Calculated properties

compound, space group, case, theory, result
Rb4GaVF12, P-3m1, -1.5% uniaxial strain along [0001], r2SCAN+D3(BJ), calculated band gap 1.15 eV
Pt-Co-Ni-Al compound Pt₂CoNiAl₄, "P4/mmm, tetragonal", -, DFT-PBE, density of states within about 0.2 eV of the Fermi energy 0.436 states/eV per atom
NiCuAl2, P4/mmm, -1.5% biaxial strain in the (110) plane, MACE-MPA-0 (machine-learned potential), strain energy 4.995 meV/atom; avg. in-plane stress (+ = tension) -4.429 GPa
niobium phosphide NbP, "P6̄m2, hexagonal", -, AM05, density of states within about 0.2 eV of the Fermi energy 0.257 states/eV per atom; average Fermi velocity 3.114 10⁵ m/s